Calculated properties

MgSnO₂ (#156) by r2SCAN meta-GGA (remark: doubtful: it includes the strain energy of another functional's geometry) → formation energy -1.8 eV/atom